Computed values

r2SCAN meta-GGA predicts that CaGa2O4 (calcium gallium oxide) (space group Pna2_1, orthorhombic) has a density of 4.43 g cm⁻³, an energy above the convex hull of competing phases of -2 meV per atom and a cohesive energy (E_coh) of 5.16 eV atom⁻¹.